HSE06@PBE predicts that InAlN2 [P-6m2] has a calculated smallest direct gap of 2.390 eV. Measurements on Al0.5In0.5N (alloy, wurtzite, P63mc) find an optical gap of 2.56 eV (film, sputtered on sapphire, degenerate n-type 10^20-10^21 cm-3, Burstein-Moss shifted).
SevenNet-0 (machine-learned potential) predicts that InGaAl2O6 [Cm] (-3% biaxial strain in the (010) plane) (remark: without LO-TO splitting) has a highest zone-center phonon of 805 cm⁻¹.
HSE06@PBE predicts that ordered W$_{0.5}$Mo$_{0.5}$O$_{3}$ [P2$_{1}$] (+3.38% shear deformation between [100] and [010]) has a calculated smallest direct gap of 2.938 eV.
PBEsol predicts that HfZr2TiO8 [Cm] has a hole mass (harmonic mean over directions) of 3.192 m_e.
r2SCAN gives Nb$_{3}$MoO$_{8}$ [Cmmm] a lattice constant a of 6.878 Å, a lattice constant b of 6.915 Å, a lattice constant c of 5.930 Å, a density of 5.918 g/cm³, a mean distance to the nearest neighbour of 2.010 Å and a shortest distance from Nb to its first shell of neighbours of 2.001 Å.
LDA gives ordered Ga$_{0.5}$Al$_{0.5}$BP$_{2}$ [Pmm2] (remark: doubtful) a density of states within about 0.2 eV of the Fermi level of 0.330 states/eV per atom.
PBEsol predicts that ZrNbSi4 [P2/c] has a density of 5.381 g/cm³, a mean distance to the nearest neighbour of 2.570 Å, a lattice constant a of 4.897 Å, a lattice constant b of 8.751 Å, a lattice constant c of 4.901 Å and a β of the conventional cell of 119.4 °.
PBEsol predicts that Sc$_{2}$YAlO$_{6}$ [P-6m2] has an electron effective mass of 0.62 electron masses.